Relaxed structures from a DFT study of these cases:
- bulk wurtzite Al0.86B0.14N; ordered alloy with zigzag chains of the rarer cation, stress-free
- bulk NiAs-type WN; stress-free
- a shorted capacitor of wurtzite Al0.86B0.14N (0001) between N-ended WN(0001) electrodes; 8 cation planes thick, ordered alloy with zigzag chains of the rarer cation, NiAs-type WN strained to fit the film, abrupt single-domain model

They can include metastable forms, forms that only their symmetry keeps from distorting, and reference structures, such as a clean host or a free molecule. Many lattices were held, and may come from another functional. Learned potentials proposed many of the starting structures, and made any amorphous part.

A periodic stack of film and electrode (48 Al, 8 B, 92 N and 27 W atoms), relaxed in r2SCAN+rVV10 with its third lattice vector free:
175
Lattice="8.0151 0 0 -4.021 6.9563 0 -3.7852 2.2343 29.4155" pbc="T T T"
Al 1.658 5.185 0.034
N 3.919 2.297 0.063
Al -0.474 2.968 0.081
Al -1.334 5.861 0.117
B -3.977 6.915 0.135
N 5.302 0.854 1.703
N -3.84 7.043 1.715
N 2.074 1.738 1.797
N -0.61 3.025 1.881
N 4.554 4.035 1.853
N 1.604 4.946 1.876
N -1.32 6.093 1.925
Al 3.972 2.238 2.037
Al 3.422 5.39 2.329
B 1.593 0.356 2.385
Al 6.936 1.287 2.42
Al 1.15 3.244 2.448
Al 0.486 6.322 2.448
Al -1.794 4.343 2.48
N -2.534 7.249 4.045
N 3.979 2.277 4.105
N -1.012 1.189 4.293
N 1.186 3.328 4.291
N -1.742 4.27 4.313
N 3.456 5.525 4.255
N 0.466 6.316 4.291
Al 4.487 3.979 4.744
Al 5.173 1.007 4.797
Al 2.256 1.886 4.756
Al -0.549 2.945 4.845
Al 1.714 5.042 4.819
Al -1.306 6.008 4.809
B -3.984 6.971 4.759
N -3.84 6.998 6.446
N 4.47 3.942 6.632
N 5.189 0.992 6.665
N 2.205 1.765 6.671
N -0.592 3.01 6.694
N 1.69 4.996 6.683
N -1.354 6.111 6.698
Al -1.055 1.281 7.2
Al 3.951 2.255 7.226
Al 1.164 3.276 7.218
Al -1.806 4.33 7.205
Al 3.456 5.396 7.188
Al 0.467 6.317 7.218
B -2.392 7.27 7.165
N -2.534 7.247 8.865
N -1.005 1.173 9.099
N 3.971 2.297 9.093
N 1.184 3.332 9.083
N -1.762 4.271 9.074
N 3.475 5.519 9.092
N 0.466 6.308 9.084
Al 5.194 0.976 9.636
Al 2.211 1.885 9.62
Al -0.56 2.952 9.624
Al 4.508 4.011 9.637
Al 1.713 5.037 9.627
Al -1.302 5.998 9.61
B -3.978 6.975 9.578
N -3.84 7.001 11.285
N 5.199 0.983 11.499
N 2.192 1.771 11.521
N -0.598 3.018 11.489
N 4.483 3.958 11.499
N 1.695 4.994 11.497
N -1.346 6.112 11.515
Al -1.052 1.295 12.03
Al 3.958 2.254 12.045
Al 1.148 3.287 12.048
Al -1.794 4.335 12.047
Al 3.449 5.4 12.038
Al 0.477 6.311 12.05
B -2.394 7.269 11.993
N -2.534 7.243 13.695
N -1.007 1.179 13.938
N 3.977 2.295 13.91
N 1.169 3.341 13.913
N -1.755 4.268 13.909
N 3.468 5.515 13.948
N 0.477 6.301 13.916
Al 2.223 1.915 14.419
Al -1.28 5.983 14.426
B -3.995 6.973 14.369
Al -0.562 2.963 14.497
Al -3.491 3.99 14.495
Al 1.699 5.028 14.507
Al 1.157 7.929 14.492
N -3.82 7.009 16.112
N 2.188 1.757 16.334
N -1.353 6.151 16.338
N 1.166 7.931 16.35
N -0.618 3.039 16.364
N -3.517 3.916 16.354
N 1.695 4.963 16.384
B -2.339 7.296 16.468
Al -1.084 1.295 16.855
Al -4.522 5.358 16.855
Al 1.137 3.24 17.049
Al 3.948 2.232 17.081
Al -1.818 4.348 17.055
Al 0.499 6.337 17.081
N -2.577 3.072 18.722
N 2.728 3.084 18.689
N -3.981 5.41 18.719
N -5.262 7.735 18.723
N 0.031 7.688 18.71
N 0.141 3.09 18.792
N -1.27 5.317 18.761
N 1.339 5.446 18.802
N -2.613 7.687 18.771
W -1.25 2.307 20.044
W 4.075 2.302 20.022
W -2.629 4.608 20.05
W 2.718 4.63 20.03
W -3.948 6.939 20.047
W -1.289 6.92 20.034
W 1.428 2.282 20.069
W 0.066 4.617 20.103
W 1.394 6.967 20.065
N -2.61 3.069 21.496
N 0.077 3.067 21.529
N 2.75 3.079 21.505
N -3.96 5.389 21.5
N -1.292 5.384 21.519
N 1.4 5.411 21.525
N -5.281 7.723 21.51
N -2.609 7.696 21.513
N 0.048 7.719 21.505
W -1.274 2.296 23.028
W 1.403 2.292 23.013
W 4.07 2.296 23.019
W -2.622 4.612 23.021
W 0.058 4.619 23.029
W 2.729 4.62 23.023
W -3.956 6.931 23.03
W -1.281 6.931 23.02
W 1.39 6.944 23.033
N 1.395 3.848 24.548
N -1.279 8.456 24.545
N -3.978 3.831 24.575
N -1.289 3.841 24.563
N -2.635 6.14 24.577
N -5.301 6.174 24.587
N 0.06 6.175 24.576
N -6.626 8.496 24.582
N -3.961 8.459 24.555
W 1.402 2.282 25.942
W -1.259 2.316 26.018
W 4.049 2.291 26.026
W -2.645 4.591 26.005
W 0.054 4.62 25.983
W 2.701 4.612 26.029
W -3.958 6.922 26.047
W -1.283 6.915 26.01
W 1.386 6.968 26.035
N -1.314 8.448 27.238
N 1.373 3.812 27.254
N -1.275 3.868 27.256
N 0.064 6.164 27.295
N -4.107 3.748 27.433
N -2.628 6.059 27.364
N -5.337 6.219 27.377
N -3.855 8.486 27.357
N -6.594 8.655 27.422
N -3.511 8.567 28.748
N -2.398 2.189 28.784
N 3.499 3.491 28.833
N -2.598 5.756 28.762
N -5.518 6.361 28.788
Al 1.416 3.315 29.15
Al -1.56 4.066 29.175
Al 0.585 6.242 29.264
N -0.392 7.831 29.341
